DFT results

| Crystal | Space group | System | Theory | Result |
|---|---|---|---|---|
| N<sub>3</sub>Nb<sub>2</sub>V | R32, No. 155 | uniaxially strained by +2.4% along [1-100] | DFT (r2SCAN) | electronic DOS in a window of about ±0.2 eV centered on the Fermi energy 0.096 states/eV per atom; strain energy E<sub>s</sub> 8.177 meV per atom; uniaxial stress (+ tensile, − compressive) 11.10 GPa |
| HfZr2Ru4Ge4 | Immm | - | DFT-PBEsol | volume 16 Å³/atom |
| Al<sub>3</sub>NiY<sub>3</sub>Zn<sub>2</sub> | P-62m, No. 189 | uniaxially strained by +2% along [0001] | MACE-MPA-0 (machine-learned potential) | strain energy E<sub>s</sub> 1.942 meV per atom; uniaxial stress (+ tensile, − compressive) 1.621 GPa |
| ordered Hg<sub>0.5</sub>Cd<sub>0.5</sub>S<sub>0.5</sub>Te<sub>0.25</sub>Se<sub>0.25</sub> | P1, No. 1 | - | SCAN0 | calculated energy gap 1.1 eV |